First-principles data

Ba2Ag2S2Se (C2/m), +3% biaxial strain in the (001) plane by SevenNet-l3i5 (machine-learned potential) → minimum optical phonon frequency ω_min at the Γ point (imaginary modes negative) 43.29 1/cm
LaRhP (I41md, #109), -2.4% uniaxial strain along [110] by MACE-MPA-0 (machine-learned potential) → minimum optical phonon frequency ω_min at the Γ point (imaginary modes negative) 66.83 1/cm
LaAlCO (P63mc) by PET-MAD-S 1.6 (machine-learned potential) → minimum optical phonon frequency ω_min at the Γ point (imaginary modes negative) 83.91 1/cm
K4GaBr5 (I4, #79), +1% biaxial strain in the (001) plane by PBEsol → minimum optical phonon frequency ω_min at the Γ point (imaginary modes negative) 38.11 1/cm, average ε∞ 3.098, isotropically averaged refractive index n(λ → ∞) 1.760, extraordinary minus ordinary refractive index 0.031
Ba2LaTaO6 (R-3, #148), +2.4% uniaxial strain along [1-100] by HSE06 (remark: doubtful: the cells may differ in a second way, such as a distortion that only some of them made, so their differences needn't come from the stated change) → minimum optical phonon frequency ω_min at the Γ point (imaginary modes negative) 68.14 1/cm
SnZrS2Te2 (Cm, #8) by r2SCAN+D3(BJ) → minimum optical phonon frequency ω_min at the Γ point (imaginary modes negative) 39.01 1/cm
AuGeAs2 (C2/m), +1% biaxial strain in the (100) plane by PBEsol → minimum optical phonon frequency ω_min at the Γ point (imaginary modes negative) 52.25 1/cm
MgZnSeTe (I212121, #24), at 8 GPa by PBEsol → minimum optical phonon frequency ω_min at the Γ point (imaginary modes negative) 27.14 1/cm